| compound | system | theory | result |
|---|---|---|---|
| gaseous ScCl2(hmds) | hmds: bis(trimethylsilyl)amido | PBE0-D3(BJ) | interatomic distance between the central scandium atom and the chlorine atom of the ligand 2.326 Å; interatomic distance between the central scandium atom and the nitrogen atom of the ligand 1.978 Å; partial charge on the central Sc from IAO population analysis 1.29 e; Bader charge of the central Sc atom 1.99 e |
| gaseous ScCl2(OMe)⁻ | doublet, anion of: dichloro(methoxo)scandium | ωB97X-D3(BJ) | Sc–Cl distance (center to ligand) 2.418 Å; Sc–O distance 1.914 Å; Cl–Sc–Cl angle 122 °; angle Cl-Sc-O 119 ° |
| protolysis reaction ScCl3(g) + (CH3)2NNH2(g) → Sc(CH3N(CH3)NH)Cl2(g) + HCl(g) | - | ωB97X-D3(BJ) | r(Sc–Cl) of the reacting bond in the first reactant 2.27 Å; Mayer bond order in reactant 1 of the Sc–Cl bond involved in the reaction 1.09; Sc Hirshfeld charge (first reactant) 0.70 e; d(H–N) of the reacting bond in the second reactant 1.01 Å; second-reactant Mayer bond order for the H–N bond that undergoes reaction 0.99 |
| gas-phase abstraction reaction of H atoms with ScCl3 to give ScCl2 and HCl | - | ωB97X-D3(BJ) | r(Sc–Cl) of the reacting bond in the first reactant 2.27 Å; Mayer bond order in reactant 1 of the Sc–Cl bond involved in the reaction 1.09; Sc Hirshfeld charge (first reactant) 0.70 e |